We ran r2SCAN meta-GGA on hexagonal Mg3Ni2AuIn3 in P-62m, no. 189 and found that its calculated band gap is 0.00 eV.

We ran HSE06 hybrid DFT on RbCaP3O9 in P-6c2 and found that its calculated band gap is 6.96 eV.